Calculated properties

DFT (LDA) run on FeRh₂Se₄ (iron rhodium selenide) (P1̄) finished: magnetization M = 0.0 μB per atom
DFT-r2SCAN run on VSb₃N₅ (Cm) finished: cell volume per atom = 16 Å³ per atom
PET-MAD-S 1.6 (machine-learned potential) run on Mn2FeCo (Amm2), +1% biaxial strain in the (001) plane finished: cell volume per atom = 10 Å³ per atom
DFT-r2SCAN run on Sb2S2Se (Immm) finished: ρ_calc = 4.737 g/cm³, mean nearest-neighbour (NN) spacing = 2.756 angstrom, lattice parameter a = 3.983 angstrom, b-axis lattice constant = 5.450 angstrom, cell parameter along the c axis = 12.49 angstrom, ⟨d⟩ from the Sb site to its 6 NNs = 2.774 angstrom